First-principles data

At the rev-vdW-DF2 level, the band of the antisymmetric deformation of CH3 bonded to Si (6 modes per cell) at the reacting site before the step O-SiMe3* + ZnEt2 → O-ZnEt* + SiMe3Et (earlier: SiMe3(NMe2) binds at O-H and loses NMe2 as HNMe2) on hydroxylated α-Al2O3(0001), with 15.3 bridging OH per nm² (1.4 nm² cell) (remark: not checked against measurements) shows an IR intensity per cell with the field normal to the surface of 9.1 km/mol. According to r²SCAN+rVV10, (001)-oriented polar orthorhombic Hf₀.₅Zr₀.₅O₂ (space group Pca2_1) between short-circuited oxygen-terminated IrO₂(100) electrodes (10 cation planes thick, ordered alloy, rutile IrO2 strained to fit the film, abrupt single-domain model, polarization counted from cubic fluorite, planes counted from the interface that the polarization points away from) (remark: not checked against measurements; the film became distorted at an interface) has a cation–anion polar displacement along the film normal in cation plane 2 of 0.13 Å, a cation–anion polar displacement along the film normal in cation plane 3 of 0.20 Å, a cation–anion polar displacement along the film normal in cation plane 4 of 0.21 Å, a cation–anion polar displacement along the film normal in cation plane 5 of 0.21 Å, a cation–anion polar displacement along the film normal in cation plane 6 of 0.21 Å and a cation–anion polar displacement along the film normal in cation plane 7 of 0.21 Å.